| compound | symmetry | system | method | remark | result |
|---|---|---|---|---|---|
| clean Cu(111) | - | reaction [C4H9O3P]H* + Hf(OtBu)4 → [C4H9O3P]Hf(OtBu)3* + tBuOH (Hf(OtBu)4 = tetrakis(tert-butoxo)hafnium) at a full inhibitor layer of butylphosphonic acid (bound by BuPO3H2 → PC4H10O3* + ½ H2; 5.4 per nm²), less one molecule per cell,, 1.48 nm² cell | optB88-vdW//r²SCAN+rVV10 | not checked against measurements; a chelated product may be lower; a product has no bond to the surface, and might desorb; the reference layer relaxed to a lower form | E(adsorbed products) − E(separated reactants) 0.42 eV |
| gaseous CH3SiH2CH2SiH2OC(CH3)O | - | - | ωB97X-D3(BJ) | - | permanent electric dipole moment (μ) 1.75 D |
| InGaZnO4 in a low-density amorphous state at 5.24 g/cm³ | - | O atom (bonded to 2 Ga and 1 Zn; 3.05 Å from the defect) at an O vacancy (charge 0; the missing O was bonded to 1 In, 1 Ga and 1 Zn; nearest metals Zn at 1.7 Å, In at 1.7 Å, Ga at 2.8 Å, In at 3.1 Å and Ga at 3.3 Å) | r2SCAN | such values missed their lab check; a learned potential made the glass | nuclear quadrupole coupling constant C_Q of ¹⁷O 5.05 MHz; electric-field-gradient (EFG) asymmetry η 0.67 |
| a free-standing (001) film of 6 cation layers cut from tetragonal (P42/nmc) Hf0.5Zr0.5O2 | - | indexed on a 3.6 × 3.6 × 5.2 Å cell, Hf and Zr in alternate planes, with 1 HF taken up on each face per 26 Å² cell | r²SCAN+rVV10 | not checked against measurements; the film left that phase as it relaxed, and what it became depends on the search | surface excess energy per unit area relative to the parent crystal and gaseous HF at 0 K, averaged over both sides 0.055 J m⁻²; E_rel w.r.t. monoclinic P21/c bulk and HF(g) at 0 K 109.1 meV per cation; total-energy change on adsorption per HF added to the pristine slab (negative if stabilizing) -2.636 eV |
| gaseous LaI2 | - | name: lanthanum diiodide | ωB97M-V//ωB97X-D3(BJ) | - | La 6s character of the orbital vacated on vertical ionization 46 %; La 5d character of the orbital vacated on vertical ionization 45 %; vacated-MO fraction outside the free atoms' occupied AO shells (vertical ionization) 8 %; root-mean-square (RMS) radius of the orbital from which the electron is removed in vertical ionization 2.1 angstrom |
| Gd-doped layered hexagonal Al0.83Sc0.17N (4.17% of cation sites, layers held flat) | - | stress-free, one quasi-random Al38Sc8Gd2N48 cell | LDA | not checked against measurements | relative energy with respect to the wurtzite phase 125.8 meV per formula unit |
| scandium trialuminide | Pm-3m, No. 221 | 0.2 at.% excess Al | PBEsol + transition-state theory with r²SCAN vibrations | the same calculation in r2SCAN missed its lab check on diffusion in compounds; a lower path may exist | diffusion activation energy Q of Al for net transport, not tracer diffusion, at 300 °C 2.70 eV; log₁₀(D / cm² s⁻¹) for net Al transport at 100 °C (non-tracer) -36.9; log₁₀(D / cm² s⁻¹) for net Al transport at 300 °C (non-tracer) -24.2; log₁₀(D / cm² s⁻¹) for net Al transport at 400 °C (non-tracer) -20.7 |
| H/Ru(0001) (1 ML, fcc hollow) | - | surface Ru atom (bonded to 2 H and 9 Ru, and to N of the adsorbate; 0.1 Å above the adsorbate-free surface's top heavy atom; one of 2 alike) beside intact adsorbed NH2, coverage 0.99 per nm² | RPBE ΔSCF on r²SCAN+rVV10 geometries | at best metastable, as a reacted form is lower; a bond of the surface opens | Ru 3d5/2 BE (vs. EF, one-point calibration to experiment) 280.00 eV; Ru 3d5/2 binding energy shift relative to the substrate peak 0.01 eV |